With optB88-vdW//r²SCAN+rVV10, we obtain for the reaction [C4H9S]* + Y(MeCp)3 → MeCp* + [C4H9S]Y(MeCp)2 (Y(MeCp)3 = tris(methylcyclopentadienyl)yttrium) at a full inhibitor layer of butanethiol (bound by BuSH + OH* → C4H9S* + H2O; 3.3 per nm²) on a-HfO2 slab with 6.7 surface OH per nm² (supercell area of 1.19 nm²) (remark: not checked against measurements; crowded by its periodic images; from a constrained structure, not a true saddle; one patch of a glass that a learned potential made) an activation barrier relative to the adsorbed state of 1.43 eV. Calculations on the reaction O-H* + Co(iPr-amd)2 → O-Co(iPr-amd)* + HiPr-amd (Co(iPr-amd)2 = bis(N,N'-diisopropylacetamidinato)cobalt) on amorphous SiO2 with 4.1 OH per nm² (1.45 nm² cell) with HSE06-D3(BJ)//r²SCAN+rVV10 (remark: r2SCAN+rVV10 missed its lab check on barriers; from a constrained structure, not a true saddle; one patch of a glass that a learned potential made; the slab has a lower form) yield an activation barrier relative to the adsorbed state of 0.54 eV and a saddle-point energy relative to the isolated reactants of -0.98 eV. Calculations on the reaction Ru(acac)3 → C15H20O6Ru* + H* (by C-H scission; Ru(acac)3 = tris(acetylacetonato)ruthenium) on bare Ru(0001) slab (supercell area of 1.57 nm²) with optB88-vdW//r²SCAN+rVV10 (remark: r2SCAN+rVV10 missed its lab check on barriers; crowded by its periodic images; the adsorbed molecule has a nearly broken bond) yield an activation barrier relative to the adsorbed state of 1.20 eV. Calculations on the reaction RuCp2 → Ru(C5H5)* + C5H5* (RuCp2 = bis(cyclopentadienyl)ruthenium) on bare (100) face of TiC (supercell area of 1.21 nm²) with RPBE//r²SCAN+rVV10 (remark: r2SCAN+rVV10 missed its lab check on barriers; a lower path may exist; a structure isn't fully relaxed; the path was followed in a higher electronic state) yield an activation barrier relative to the adsorbed state of 2.71 eV and a saddle-point energy relative to the isolated reactants of 2.99 eV. Calculations on the reaction [CH3O3S]* + Ru(tmm)(CO)3 → [CH3O3S]Ru(tmm)(CO)2* + CO (Ru(tmm)(CO)3 = tricarbonyl(trimethylenemethane)ruthenium) at a full inhibitor layer of methanesulfonic acid (bound by MeSO3H → CH3SO3* + ½ H2; 5.6 per nm²) on bare (100) face of TiN (supercell area of 1.78 nm²) with r²SCAN+rVV10 (remark: not checked against measurements; its electronic state is in doubt) yield an activation barrier relative to the adsorbed state of 1.88 eV. With r²SCAN+rVV10, we obtain for the reaction Ru(tmm)(CO)3 → Ru(CO)3* + tmm* (Ru(tmm)(CO)3 = tricarbonyl(trimethylenemethane)ruthenium) on W(110), with half a layer of O in threefold hollows (2×1) (1.13 nm² cell) (remark: this method missed its lab check on barriers; a bond of the adsorbed molecule is much longer than in the gas; a lower, reacted state exists; a structure isn't fully relaxed; the saddle covers only part of the step; the saddle may be that of another motion) an activation barrier relative to the adsorbed state of 1.17 eV. Calculations on the reaction Mo(C6H6)* + H2 → MoH(C6H6)* + H* (with that H on an atom that held the fragment) on amorphous WO3 with 4.1 OH per nm² (a model of tungsten's native oxide), carrying the product of Mo(C6H6)2 → Mo(C6H6)* + C6H6 (supercell area of 1.46 nm²) with r²SCAN+rVV10 (remark: not checked against measurements; a higher saddle may lie on the way; a lower path may exist; a spin crossing wasn't calculated; its electronic state is in doubt; one patch of a glass that a learned potential made; the precursor's own reaction is doubtful) yield an activation barrier relative to the adsorbed state of 1.10 eV and a saddle-point energy relative to the isolated reactants of 1.00 eV. Calculations on the reaction O-H* + RuCp2 → O-Ru(C5H5)* + CpH (RuCp2 = bis(cyclopentadienyl)ruthenium) on hydroxylated wurtzite ZnO(0001), with 5.6 bridging OH per nm² (1.08 nm² cell) with rev-vdW-DF2//r²SCAN+rVV10 (remark: r2SCAN+rVV10 missed its lab check on barriers; the polar slab has an unscreened field) yield an activation barrier relative to the adsorbed state of 1.78 eV and a saddle-point energy relative to the isolated reactants of 1.21 eV.